amorphous InGaZnO4 of low density (5.24 g/cm³), O atom (bonded to 2 Ga and 1 Zn; 3.96 Å from the defect) at interstitial H (charge -1; as a hydroxyl; nearest metals Zn at 2.5 Å, In at 2.5 Å, In at 2.6 Å, Zn at 2.6 Å and In at 3.6 Å)
functional: HSE06 on r2SCAN geometries
remark: such values missed their lab check; a learned potential made the glass; metals trap two of the electrons, and in HSE06 such forms are almost never as stable as charge +1; includes a lasting rearrangement of the glass
NQCC C_Q for ¹⁷O: 5.68 MHz